First-principles data

lead carbide (Pb₂C) (space group No. 119); MACE-MPA-0 (machine-learned potential) (remark: doubtful: the cell is unstable against strain in DFT); elastic stiffness c44 1.62 GPa; isotropic Poisson ratio (VRH) 0.414
AuCu5Ga2 (space group I4/mmm); MACE-MPA-0 (machine-learned potential); elastic stiffness c44 60.80 GPa; isotropic Poisson ratio (VRH) 0.360; polycrystalline longitudinal sound velocity 4.251 km s⁻¹; polycrystalline transverse sound velocity 1.987 km s⁻¹; Debye temperature ΘD from the average sound velocity 279.2 K